First-principles data

CdCl2-type NiCl2 in R-3m by r2SCAN+U+rVV10 -> formation energy -1.04 eV/atom [measured: formation enthalpy = -305.5 kJ/mol (CdCl2 type)]
ScGa3N4 in Pmn21 by r2SCAN -> formation energy -1.00 eV/atom
tetragonal Be$_{3}$In$_{2}$O$_{4}$ in #121 by r2SCAN -> formation energy -2.10 eV/atom
monoclinic MnPdGe$_{2}$ in #14 by r2SCAN -> formation energy -0.26 eV/atom